Computed values

Q: What does rev-vdW-DF2 give for W on Se's site in free-standing monolayer 2H-WSe2 (remark: not checked against measurements)?
A: The formation energy when neutral (from bcc W and solid Se) is 6.18 eV, the zero-charge formation energy in W-rich growth conditions is 5.44 eV and the zero-charge formation energy in Se-rich growth conditions is 7.66 eV.